{"formula": "HfSTe", "sg": "#156", "case": "2D form, number of layers: 1", "xc": "GGA-PBE", "density of states within about 0.2 eV of the Fermi level [states/eV per atom]": 0.205}
{"formula": "Pd₂CaAs₂", "sg": "#139", "xc": "WC", "remark": "doubtful: it includes the strain energy of another functional's geometry", "formation energy [eV per atom]": -0.75}
{"formula": "AlRu₂Nb (110) surface", "sg": "#123", "case": "6.6 Å thin film", "xc": "GGA-PBE", "density of states within about 0.2 eV of the Fermi level [states/eV per atom]": 0.791}
{"formula": "MgTe (110) surface", "sg": "#225", "case": "8.4 Å thin film", "xc": "PBEsol+D3(BJ)", "ionization potential [eV]": 4.88}